r2SCAN+rVV10 predicts that orthorhombic BaBiSnTe5Tl [No. 36] has a V/N of 36.2 Å³ per atom.

DFT (r2SCAN) gives Cu3(AsO4)2 [P-1] a theoretical smallest direct gap of 1.49 eV.

r2SCAN+rVV10 gives hexagonal LuSe2Tl [No. 194] a net spin moment of 0.00 μB/atom.

DFT (PBE) predicts that tetragonal B7CCe2 [No. 100] has a G of 183.5 GPa and a Young's modulus E of 419 GPa.

an optimally tuned hybrid with spin-orbit coupling predicts that tetragonal AsBaFMg [No. 129] has a theoretical band gap Eg of 2.55 eV.

r2SCAN+U+rVV10 gives orthorhombic Cl4Li2Ti [No. 74] a net spin moment of 0.00 μB/atom.

DFT (r2SCAN) gives hexagonal BMo2PTa2 [No. 174] a net spin moment of 0.00 μB/atom.

DFT (r2SCAN) predicts that tetragonal Au3In2Sn4 [No. 119] has a net spin moment of 0.00 μB/atom.

DFT (r2SCAN) predicts that Ca6PbSn2 [P-3m1] has a net spin moment of 0.00 μB/atom.

HSEsol gives tetragonal CsAuBr3 perovskite [I4/mmm] a net spin moment of 0.00 μB/atom.

hybrid DFT (HSE06) predicts that tetragonal ordered Cd0.5Zn0.5Te [No. 115] has a theoretical smallest direct gap of 1.75 eV.

DFT (r2SCAN) predicts that monoclinic LaLiS6Si2 [No. 5] has a net spin moment of 0.00 μB/atom.

DFT (r2SCAN) gives tetragonal CrH6Zr2 [No. 139] a net spin moment of 0.37 μB/atom.

DFT (r2SCAN) predicts that BiThTiTaO8 [I-4] has a V/N of 13.2 Å³ per atom.

r2SCAN+rVV10 gives triclinic Cr2IO7 [No. 1] a V/N of 14.7 Å³ per atom.

r2SCAN+rVV10 predicts that tetragonal Ag2SrTe4Tl [No. 107] has a theoretical band gap Eg of 0.00 eV.

r2SCAN+U+rVV10 gives monoclinic CrO6Ta2 [No. 14] a net spin moment of 0.00 μB/atom.

DFT (r2SCAN) gives RbPO3 [Cmcm] a net spin moment of 0.00 μB/atom.

r2SCAN+rVV10 predicts that tetragonal Br4MgRb2 [No. 139] has a V/N of 33.4 Å³ per atom.

hybrid DFT (HSE06) gives BaSi2O2N2 [Cmc21] a theoretical band gap Eg of 4.44 eV. In experiments on BaSi2O2N2 (phase not stated), the band gap is 6.6 eV.

PBEsol+DMFT at 600 K gives BaVO3 [Pm-3m] a magnetic-ion character at the poorer band edge in DMFT, set to 0 if gapless or if a wide band determines the gap of 0.0 %.

DFT (r2SCAN) predicts that tetragonal B3Fe4Ni2 [No. 140] has a net spin moment of 1.11 μB/atom.

DFT (r2SCAN) predicts that RhPSe [Pca21] (no spin) has a crystal density of 7.13 g/cm³ and a cohesive energy Ec of 4.54 eV atom⁻¹. In experiments on RhPSe (pyrite type, P213), the density is 7.26 g/cm³ (298 K, ordered, X-ray density).

hybrid DFT (HSE06) gives rhombohedral AsF6K a ΔHf of -2.55 eV atom⁻¹.

DFT (r2SCAN) predicts that orthorhombic PtSi3U2 [No. 25] has a crystal density of 10.65 g/cm³, a ΔE vs. competing phases of 14 meV/atom, a cohesive energy Ec of 5.81 eV atom⁻¹ and a total density of states (TDOS) at EF of 0.62 per eV per atom.

DFT (r2SCAN) predicts that hexagonal H4ScV [No. 194] has a highest magnetic moment on any atom of 1.21 μB, a net magnetization of 0.24 T, a magnitude of the spin polarization at the Fermi level of 1 % and an E(lowest non-FM order) − E(FM) of 11 meV per magnetic atom.

hybrid DFT (HSE06) gives cubic Ag3KTe4Zr [No. 215] a theoretical band gap Eg of 2.36 eV.

DFT (r2SCAN) predicts that monoclinic B2BaO6Zr [No. 15] has a net spin moment of 0.00 μB/atom.

r2SCAN+U predicts that orthorhombic CaFe2O6Sr [No. 44] has a net spin moment of 0.80 μB/atom.

DFT (r2SCAN) gives monoclinic CrMoNa2S4 [No. 10] a net spin moment of 0.00 μB/atom.

DFT (PBE) gives orthorhombic B5CCeFe2 [No. 44] a ΔHf of -0.41 eV atom⁻¹.

DFT (r2SCAN) predicts that Rh2FeSn [I4/mmm] has a highest magnetic moment on any atom of 3.38 μB, a net magnetization of 0.81 T and a magnitude of the spin polarization at the Fermi level of 8 %. Experiment gives it a saturation moment per atom of 0.76 μB (tetragonally distorted Heusler, from low-field study).